InGaSb2 (P3m1), (11-20) facet, 8.9 Å film; DFT (PBEsol); ionisation energy 4.8 eV